Computed values

C$_9$H$_{16}$B$_{10}$O [P$\bar{1}$]
functional: r2SCAN+rVV10
formation energy per atom: -0.1 eV per atom

C$_{11}$H$_{16}$N$_2$O$_3$ [P$\bar{1}$]
functional: r2SCAN+rVV10
formation energy per atom: -0.2 eV per atom

K$_2$SrSnSe$_4$ [I$\bar{4}$2m]
functional: r2SCAN+rVV10
formation energy per atom: -1.4 eV per atom

CaMn$_6$P$_4$ [P$\bar{6}$m2]
functional: r2SCAN
formation energy per atom: -0.7 eV per atom

Na$_2$LaInF$_8$ [Pmmm]
functional: r2SCAN
formation energy per atom: -3.4 eV per atom

Mg5In2Ga5 [C2/m]
functional: r2SCAN
formation energy per atom: -0.1 eV per atom

CrRhPd6 [P4/mmm]
functional: r2SCAN
formation energy per atom: 0.0 eV per atom

Fr3PaS4 [Cmmm]
functional: r2SCAN+rVV10
formation energy per atom: -1.6 eV per atom